First-principles data

Tricarbonyl(trimethylenemethane)ruthenium adsorbed on a full inhibitor layer of trimethoxy(propyl)silane (bound by Si(nPr)(OMe)3 → SiC6H15O3* + ½ H2; 1.9 per nm²) on bare Ru(0001) surface (lateral cell area 1.57 nm², under 10 Pa of gas) was studied in transition-state theory on rev-vdW-DF2//r2SCAN+rVV10 (remark: not checked against measurements; with estimated vibrations), where its lg θeq for molecular adsorption at 250 °C, with no reactions considered equals -10.5.